With DFT (PBEsol), we obtain for Ga2AlSb2As in Imm2 an electron band mass of 0.04 mₑ.
Calculations on CsKRb2Li4Te4 in I4mm (+1.5% biaxial strain in the (001) plane, other dimensions held) with DFT (r2SCAN) yield an E_strain of 2.018 meV/atom and a half-trace of the in-plane stress tensor (compression negative) of 0.636 GPa.
Calculations on TiNb3CN3 in Pm-3m, #221 with PBEsol+DMFT yield a maximum long-time d-shell magnetic moment in the paramagnetic phase of 0.097 μ_B, a maximum instantaneous local moment of a d shell of 1.612 μ_B and a m*/m_band of 1.120.
With DFT-LDA, we obtain for MgZrSb in P4/nmm, #129 a cell volume per atom of 22.3 A^3/atom.
With vdW-DF-cx, we obtain for Sr2SI2 in R-3m, #166 a hole effective mass m_h* harmonically averaged over directions of 0.618 mₑ, a G_H of 11.57 GPa, an isotropic Young's modulus in the Voigt–Reuss–Hill (VRH) scheme of 28.78 GPa, an elastic constant C11 of 45.32 GPa and an elastic constant C12 of 11.08 GPa.
With DFT (PBEsol), we obtain for Cu3In2RhO6 in C2/m, #12 an enthalpy of formation of -1.03 eV per atom.
Calculations on K2HfTeO6 in Fm-3m, #225 (uniaxial [001] strain of +1.2%) with hybrid DFT (HSE06) yield a calculated bandgap energy of 4.25 eV.
With hybrid DFT (HSE06), we obtain for Mg2Cd2HgTe5 in Imm2, #44 (under biaxial strain of +1.6% in the (100) plane, other dimensions fixed) a calculated minimum vertical band gap of 1.651 eV.
Calculations on CsNaHgS2 in I-4m2, #119 with WC yield an enthalpy of formation of -0.84 eV per atom.
Calculations on Ga4AlAs2Bi3 in Imm2 (on the lattice of Ga4AlAs2Sb3) with WC yield a density of electronic states g(E) within roughly 0.2 eV on either side of the Fermi level of 0.033 states/eV per atom.
With HSE03, we obtain for CsSn4Bi3 in P4/mmm a lowest zone-centre optic mode frequency (negative when imaginary) of 25.18 cm⁻¹.
With WC, we obtain for Nb2ZrTiN4 in P3m1 (remark: doubtful: it includes the strain energy of another functional's geometry) an enthalpy of formation of -1.57 eV per atom.
With DFT (PBEsol), we obtain for TaHfInC in P-3m1, #164 a calculated bandgap energy of 0.00 eV.
With DFT (PBEsol), we obtain for Sr2HfS4 in I4/mmm (remark: doubtful) a relative permittivity ε_r (electronic contribution, averaged over directions) of 7.446 and a directionally averaged long-wavelength refractive index of 2.729.
With hybrid DFT (HSE06), we obtain for MoNiSi in Imma, #74 a calculated bandgap energy of 0.00 eV.
Calculations on Ca4Zn2Ni3Ru in Cm with DFT (r2SCAN) yield a cell volume per atom of 19.2 A^3/atom.
With DFT (r2SCAN), we obtain for Fr2Na3I2Cl3 in Cm, #8 a cell volume per atom of 37.0 A^3/atom.
With hybrid DFT (HSE06), we obtain for PtRuCuAl in P42/mmc (remark: doubtful) a lowest zone-centre optic mode frequency (negative when imaginary) of 86.02 cm⁻¹.
With DFT (PBEsol), we obtain for HfTiSi in P4/nmm, #129 (uniaxial [110] strain of +2.4%) a density of electronic states g(E) within roughly 0.2 eV on either side of the Fermi level of 0.805 states/eV per atom, an E_strain of 6.339 meV/atom and a uniaxial stress (tension positive) of 5.198 GPa.
Calculations on MgHgS2 in R3m, #160 with DFT-LDA yield an E − E(P-4m2) of 1.96 meV/atom.
With hybrid DFT (HSE06), we obtain for TiV3C2 in P3m1, #156 a calculated bandgap energy of 0.00 eV.
With B1WC, we obtain for Cs2MoO2S2 in C2/c a calculated minimum vertical band gap of 3.458 eV.
With MS1, we obtain for Zn3Cd2S2Te3 in Cm, #8 (remark: doubtful: it includes the strain energy of another functional's geometry) an enthalpy of formation of -0.52 eV per atom.
Calculations on Ga3Al5P8 in R3m, #160 with DFT (r2SCAN) yield a cell volume per atom of 20.5 A^3/atom.